DFT results

We ran r²SCAN+rVV10 on La3AlC3 [Pmma] (face: (2 1 0)) and found that its surface energy γ of the (210) face with its energetically favored termination is 0.94 J/m^2 and its electron work function ϕ of the (210) facet in its energetically favoured termination is 2.48 eV.